DFT results

- film of Au(111) on TiO2(101) (rutile type): r2SCAN+rVV10 (remark: this method failed a lab check: a work of adhesion's change between two substrates) work of separation 0.64 J/m², work of adhesion (at most twice the metal's surface energy) 0.64 J/m², contact angle 119 degrees [expt.: Au on TiO2: work of adhesion 0.71 J/m² ((110) face, solid metal particles, ultrahigh vacuum, HRSEM particle shape)]
- cubic Ir(111)/cubic PrB6(111): r2SCAN+rVV10 work of separation 3.59 J/m², shortest distance across 2.12 Å, contact potential 1.48 eV
- cubic HfN(100)/β-ZrMo2O8(001): r2SCAN+rVV10 (remark: this method failed a lab check: work of separation) work of separation 2.76 J/m²
- monoclinic ScAl3N4(010) [wurtzite (11-20)]/rhombohedral CaPdF6(01-12): r2SCAN+rVV10 work of separation 3.58 J/m², shortest distance across 1.73 Å, interface dipole -1.78 eV
- Co3Fe/HfO2 interface: r2SCAN with HSE06 band edges (remark: a learned potential made the glass; doubtful) hole barrier 3.536 eV
- NbB2 on InGaP2(001): r2SCAN with HSE06 band edges (remark: this method failed a lab check: a barrier's change between two contacts on one III–V crystal; this method failed a lab check: a barrier's change between two nitrides or other such compounds on Si or Ge) electron barrier 0.82 eV, hole barrier 0.92 eV
- MgxBa1−xO (x = 0.8)/single-layer WS2: dielectric-dependent PBE0 (remark: a learned potential made the glass; this method failed its lab check) calculated insulator gap 5.392 eV
- P63mc CdSe(10-10) on F-43m CdS(111)A: r2SCAN+rVV10 with HSE06 band edges valence offset (film less substrate) 0.61 eV, conduction offset (film less substrate) -0.04 eV